| Compound | Space group | Case | Functional | Result |
|---|---|---|---|---|
| U2Ru6B | Fm-3m | - | r2SCAN meta-GGA | volume 15 Å³/atom |
| strontium copper tin oxide Sr7Cu8SnO16 | C2 | - | r²SCAN+U | bulk modulus 113 GPa |
| yttrium palladium telluride Y6PdTe2 | Pnma | - | r²SCAN+rVV10 | density 5.86 g/cm³; energy above competing phases 2 meV/atom; cohesive energy 4.88 eV/atom; states at Fermi level 0.64 per eV per atom |
| Bi8Ag7NaK8Cl40 | C2 | (100) face | r2SCAN meta-GGA | surface energy 0.2 J/m2 |
| yttrium hafnium copper germanide Y2HfCu4Ge4 | Immm | - | r2SCAN meta-GGA | shear modulus 76 GPa; Young's modulus 189 GPa |
| Lu2Ni2Hg | Cmmm | - | r2SCAN meta-GGA | density 11.81 g/cm³; energy above competing phases -13 meV/atom; cohesive energy 4.16 eV/atom; states at Fermi level 0.60 per eV per atom |
| Na2ZnTe2 | Ibam | - | r2SCAN meta-GGA | energy of formation -0.9 eV/atom |
| CaMn4O8 | P-1 | (011) surface | r²SCAN+U | adsorption energy of H2O on a metal or metalloid ion -0.98 eV; adsorption energy of NH3 on a metal or metalloid ion -0.96 eV; adsorption energy of H2O on a metal or metalloid ion less that of NH3 -0.02 eV |
| 1T-CrTe2 | P-3m1 | transition: Curie | r²SCAN+rVV10 fit to orders | mean-field Curie temperature by the fit to orders 569 K; Curie-Weiss temperature by the fit to orders 569 K; magnon bandwidth by the fit to orders 153 meV; spin-wave stiffness by the fit to orders 384 meV Å² |
| beta-Ga2O3 | C2/m | interstitial N | the study of a defect in DD-RSH-CAM (with r²SCAN's lattice and size correction) | defect's donor level by DD-RSH-CAM, below the conduction-band bottom 2.48 eV; defect's acceptor level by DD-RSH-CAM, above the valence-band top 5.49 eV; defect's deepest level by DD-RSH-CAM, from the nearer band edge 2.67 eV |
| rubidium lead telluride Rb2Pb2Te3 | Pnma | (110) face | r²SCAN+rVV10 | surface energy 0.3 J/m2 |
| Ba2NiOsO6 | Fm-3m | - | r2SCAN meta-GGA | shear modulus 65 GPa; Young's modulus 169 GPa |